Simulation summary

With rev-vdW-DF2//r2SCAN+rVV10, we obtain for the ligand transfer F* + BCl3 → Cl* + BFCl2, which hands Cl to a top Si atom (originally bonded to 3 O and 1 F) on amorphous SiO2 with 4.1 F/nm² (1.45 nm^2 surface supercell) (remark: r2SCAN+rVV10 missed its lab check on barriers; one patch of a glass that a learned potential made) an activation barrier relative to the adsorbed state of 1.54 eV, an energy of the transition state relative to the isolated reactants of 1.16 eV, a barrier for the reverse step, starting from the adsorbed products of 1.34 eV and an Ea,overall (largest rise from any state to a later one, incl. desorption) of 1.54 eV.
Calculations on the etch step (*Si)(*SiH)2SiH + MeOH(g) → (*Si)(*SiH)2Si(OCH3) + H2(g) (MeOH replacing H) on Si(110) with a monolayer of H (one on each outermost Si atom) (supercell cross-section 1.25 nm²) with HSE06-D3(BJ)//r2SCAN+rVV10 (remark: r2SCAN+rVV10 missed its lab check on barriers) yield an activation barrier relative to the adsorbed reactants of 1.60 eV, an E(TS) − E(separated reactants) of 1.39 eV, a ΔE‡_rev (adsorbed products → TS) of 2.02 eV and an effective activation energy Ea,eff (largest rise from any state to any subsequent state, desorption included) of 1.60 eV.
Calculations on the reaction Ge2H6(g) → GeH3* + GeH3* (dissociative adsorption; the two halves go to facing atoms of two dimer rows) at whichever two nearby dimer atoms give the lowest path (bare Ge and bare Ge) on biaxially strained (−3.0%) clean Ge(001)-(2×1) (periodic surface cell, 2.41 nm²) with r2SCAN+rVV10 (remark: this method missed its lab check on barriers) yield an activation barrier relative to the adsorbed state of 0.62 eV, an apparent activation energy (TS relative to the separated reactants) of 0.01 eV, an activation energy of the reverse reaction of 1.49 eV and a maximum uphill energy along the reaction pathway, from any state to any later one of 0.62 eV.
With ωB97M-V//r2SCAN+rVV10 with a CCSD(T) cluster correction, we obtain for the reaction Si3H8(g) + H* → SiH3* + Si2H6(g) (exchange with a surface group; the molecule's Si atom gives one of its own H atoms to the leaving group, and takes the surface's) at a surface Si atom on H-covered Si(001)-2×1, with one Ge atom just under the site (periodic surface cell, 2.36 nm²) (remark: not checked against measurements; a higher saddle may lie on the way; a lower path may exist) an activation barrier relative to the adsorbed state of 2.06 eV, an apparent activation energy (TS relative to the separated reactants) of 1.46 eV, a ΔE‡_rev (adsorbed products) of 2.14 eV and an Ea,overall incl. desorption (largest energy increase from any state to a later one) of 2.06 eV.
With r2SCAN+rVV10, we obtain for the reaction PH3(g) + H* → PH2* + H2(g) (exchange with a surface group; the two bonds swap partners) at a surface Sn atom next to Ge on hydrogen-terminated Ge(001)-2×1 surface (periodic surface cell, 2.56 nm²) (remark: not checked against measurements) an activation barrier relative to the adsorbed state of 1.66 eV, an apparent activation energy (TS relative to the separated reactants) of 1.47 eV, a ΔE‡_rev (adsorbed products) of 1.95 eV and an Ea,overall incl. desorption (largest energy increase from any state to a later one) of 1.66 eV.
Calculations on the reaction C4H9S* → C4H9* + S* at a full inhibitor layer of butanethiol (bound by BuSH → C4H9S* + ½ H2; 6.1 per nm²) on clean Cu(111) (simulation cell cross-section 1.48 nm²) with rev-vdW-DF2//r2SCAN+rVV10 (remark: r2SCAN+rVV10 missed its lab check on layers' densities and losses) yield a kinetic barrier of 1.43 eV.
Calculations on the reaction SiH4(g) → SiH3* + H* (dissociative adsorption; SiH3 goes to the C atom and H to the Si atom) at two bonded surface atoms (bare Si and bare C) on 4H-SiC(11-20), otherwise H-terminated (periodic surface cell, 1.07 nm²) with ωB97M-V//r2SCAN+rVV10 (remark: r2SCAN+rVV10 missed its lab check on barriers) yield an activation barrier relative to the adsorbed state of 0.17 eV, an apparent activation energy (TS relative to the separated reactants) of -0.27 eV, an activation energy of the reverse reaction of 2.62 eV and a maximum uphill energy along the reaction pathway, from any state to any later one of 0.17 eV.
Calculations on the reaction Mo(C6H6)2 → C12H11Mo* + H* (by C-H scission) on bare C54-TiSi2(001) (1.57 nm² cell) with RPBE//r2SCAN+rVV10 (remark: r2SCAN+rVV10 missed its lab check on barriers; a lower, reacted state exists; the saddle may be that of another motion; the slab has a lower form) yield an activation energy from the adsorbed state of 1.74 eV.
With r2SCAN+rVV10, we obtain for the reaction SiH2Cl2(g) → SiHCl2* + H* (dissociative adsorption) at the two atoms of one dimer (bare Ge and bare Ge) on clean Ge0.875Sn0.125(001)-2×1, strained to the lattice of Ge (−1.9%) (2.56 nm² cell) (remark: this method missed its lab check on barriers; one random arrangement of the alloy) an activation barrier relative to the adsorbed state of 0.48 eV, an apparent activation energy (TS relative to the separated reactants) of 0.07 eV, an activation energy of the reverse reaction of 1.72 eV and a maximum uphill energy along the reaction pathway, from any state to any later one of 0.48 eV.
Calculations on the reaction O-HfCl3* + H2O → O-HfCl2(OH)* + HCl (co-reactant's ligand exchange; following O-H* + HfCl4 → O-HfCl3* + HCl; the grafted Hf is bonded to two O and one OH of the surface) on hydroxylated monoclinic ZrO2(-111) with 4.5 bridging OH/nm² (periodic surface cell, 1.33 nm²) with HSE06-D3(BJ)//r2SCAN+rVV10 (remark: r2SCAN+rVV10 missed its lab check on barriers; a higher saddle may lie on the way; a lower path may exist; the barrier may be largely the molecule's release from another site; the products lie above the transition state; the saddle covers only part of the step) yield an activation barrier relative to the adsorbed state of 1.17 eV, an apparent activation energy (TS relative to the separated reactants) of -0.19 eV and an Ea,overall incl. desorption (largest energy increase from any state to a later one) of 1.93 eV.
Calculations on the reaction [C4H10O3P]H* + Hf(OtBu)4 → [C4H10O3P]Hf(OtBu)3* + tBuOH (Hf(OtBu)4 = tetrakis(tert-butoxo)hafnium) at a full inhibitor layer of butylphosphonic acid (bound by BuPO3H2 + OH* → PC4H10O3* + H2O; 3.3 per nm²) on OH-terminated amorphous HfO2 (6.7 OH nm⁻²) (simulation cell cross-section 1.19 nm²) with HSE06-D3(BJ)//r2SCAN+rVV10 (remark: not checked against measurements; crowded by its periodic images; one patch of a glass that a learned potential made) yield an activation energy from the adsorbed state of 1.37 eV.
Calculations on the reaction C6H6O3P* + H* → PhPO3H2 at a full inhibitor layer of phenylphosphonic acid (bound by PhPO3H2 + OH* → PC6H6O3* + H2O; 3.6 per nm²) on OH-terminated amorphous Al2O3 (7.2 OH nm⁻²) (simulation cell cross-section 1.11 nm²) with HSE06-D3(BJ)//r2SCAN+rVV10 (remark: r2SCAN+rVV10 missed its lab check on layers' densities and losses; one patch of a glass that a learned potential made; the saddle may be that of another motion; the slab has a lower form) yield a kinetic barrier of 1.74 eV.